{"formula": "cesium magnesium fluoride (CsMgF3)", "sg": "Pm-3m", "xc": "GW (G0W0 from PBE)", "calculated lowest direct bandgap [eV]": 10.60}
{"formula": "InAl7N8", "sg": "Cmmm", "xc": "HSE06@PBE", "calculated lowest direct bandgap [eV]": 5.216}
{"formula": "Al4P3Sb", "sg": "Amm2", "xc": "HSE06 hybrid DFT", "calculated bandgap [eV]": 1.1}
{"formula": "SnSi3", "sg": "P3m1", "case": "uniaxial strain ε = -1.6% along [11-20]", "xc": "GFN1-xTB (tight binding)", "remark": "without LO-TO splitting", "top zone-centre optical mode [1/cm]": 450}
{"formula": "PdCuAuBi", "sg": "F-43m", "case": "under an applied pressure of 5 GPa", "xc": "DFT (PBEsol)", "calculated bandgap [eV]": 0.0}
{"formula": "InGaAsSb", "sg": "Pmm2", "case": "(001) biaxial strain, ε∥ = +1.5%, ε⊥ = 0", "xc": "PET-OMAD-S (machine-learned potential)", "energy difference ΔE with respect to the unstrained lattice [meV atom⁻¹]": 4.208, "average in-plane stress (σxx + σyy)/2 (tensile > 0) [GPa]": 1.526}
{"formula": "BaSrHf2O6", "sg": "P4/mmm", "case": "uniaxial strain ε = +2.4% along [001]", "xc": "DFT (PBEsol)", "strain averaged over the two transverse directions [%]": -0.420}
{"formula": "TaW3Si8", "sg": "Pmmm", "case": "+3% biaxial strain in the (001) plane", "xc": "SevenNet-l3i5 (machine-learned potential)", "cell volume per atom [Å3/atom]": 15}
{"formula": "Li4WO4", "sg": "I4/m", "xc": "CHGNet 0.3.0 (machine-learned potential)", "arithmetic mean of the Voigt and Reuss shear moduli [GPa]": 17.72, "isotropic Young's modulus in the Voigt–Reuss–Hill (VRH) scheme [GPa]": 46.82, "second-order elastic constant C11 [GPa]": 81.83, "second-order elastic constant C12 [GPa]": 38.89, "second-order elastic constant C13 [GPa]": 29.04, "second-order elastic constant C33 [GPa]": 50.79}
{"formula": "Co2NiSi6", "sg": "P-3m1", "case": "+5.4% shear strain between [1-100] and [11-20]", "xc": "DFT (PBE)", "electronic DOS in a window of about ±0.2 eV centered on the Fermi energy [states/eV per atom]": 0.241, "energy difference ΔE with respect to the unstrained lattice [meV atom⁻¹]": 9.034, "tangential stress [GPa]": 4.187}
{"formula": "HfNbO4", "sg": "P-4m2", "xc": "DFT (PBEsol)", "cell volume per atom [Å3/atom]": 11}
{"formula": "Fe4SnSi3", "sg": "R3", "case": "+1% uniaxial strain along [0001]", "xc": "DFT (PBE)", "a-axis length [angstrom]": 6.463, "c-axis lattice parameter [angstrom]": 8.339, "theoretical density [g/cc]": 7.042, "nearest-neighbor distance averaged over all atoms [angstrom]": 2.346, "distance from tin to the closest atom in its first coordination shell [angstrom]": 2.537, "distance from Sn to its farthest first-shell neighbor [angstrom]": 2.905}